Computed values

compound & symmetry & functional & remark & energy of mixing from TiO2 and HfO2 in the P42/mnm structure [meV/atom] \\
\hline
ordered Hf$_{0.75}$Ti$_{0.25}$O$_2$ & Immm, orthorhombic & LAK & doubtful: it includes the strain energy of another functional's geometry & 16.97 \\